{"compound": "zinc-blende gallium(III) arsenide", "system": "Te on the As site, defect charge +1, concentration 1e20 cm⁻³, carrier-phonon scattering not included", "method": "HSE06 (partly with r²SCAN force constants) + T-matrix and Boltzmann transport", "remark": "the same calculation in r2SCAN missed its lab check on dopants that give free carriers; the defect's scattering is probably a little low", "reduction in lattice thermal conductivity at 300 K [%]": 25, "1/κ_defective − 1/κ_pristine at 300 K [m K/kW]": 7.4}
{"compound": "zinc-blende boron phosphide", "space_group": "F-43m", "system": "As on the B site, defect charge +2, concentration 1e20 cm⁻³, carrier-phonon scattering not included", "method": "HSE06 (partly with r²SCAN force constants) + T-matrix and Boltzmann transport", "remark": "the same calculation in r2SCAN missed its lab check on dopants that give free carriers; from a small supercell, whose images affect the defect strongly", "reduction in lattice thermal conductivity at 300 K [%]": 66, "1/κ_defective − 1/κ_pristine at 300 K [m K/kW]": 3.6}